Simulation summary

Na2HfSe3 (space group C2/m) (anion: Se) was studied in r²SCAN+rVV10, where its hydrolysis reaction energy ΔE for H2Se generation equals -0.36 eV per H₂O.
MgZnTeSe (space group P3m1) (anion: Se) was studied in HSE06 hybrid DFT, where its hydrolysis reaction energy ΔE for H2Se generation equals -0.21 eV per H₂O.
chalcopyrite LiInSe2 (anion: Se) was studied in HSE06+D3, where its hydrolysis reaction energy ΔE for H2Se generation equals 0.46 eV per H₂O.